Computed values

According to HISS, an N dangling bond (backed by two Si) with Se in place of the N near the interface of Si2N2O on Si(001) (0.4 Å into the amorphous Si2N2O from interface 1) (remark: one site in one model; not checked against measurements) has a passivation reaction energy (negative if exothermic) exchanging atoms with trigonal Se and N2 molecules (Fermi level at mid-gap of Si) of 1.32 eV.

At the r²SCAN level, an N dangling bond (backed by three Ga) with Se in place of the N near the interface of SiO2 on the polar faces of Al0.25Ga0.75N (1.1 Å into the Al0.25Ga0.75N from interface 2, the N face, (000-1), of Al0.25Ga0.75N against SiO2) (remark: one site in one model; not checked against measurements) shows a passivation reaction energy (negative if exothermic) exchanging atoms with trigonal Se and N2 molecules (Fermi level at mid-gap of Al0.25Ga0.75N) of 0.30 eV.